Tetrakis(dimethylamido)hafnium adsorbed on a full inhibitor layer of bis(dimethylamino)dimethylsilane (bound by SiMe2(NMe2)2 + H* → SiC4H12N* + C2H7N; 2.1 per nm²), less one molecule per cell, on a-SiO₂ slab with 4.1 surface OH per nm² (A = 1.45 nm² per cell) was studied in r2SCAN+rVV10 (remark: one patch of a glass that a learned potential made; the reference layer relaxed to a lower form; the slab has a lower form), where its shortest distance from the molecule's H to the surface's O equals 2.40 Å, its elevation of the precursor's Hf above the highest non-hydrogen atom of the undisturbed layer equals 0.4 Å and its total Bader charge of the adsorbed molecule equals 0.02 e.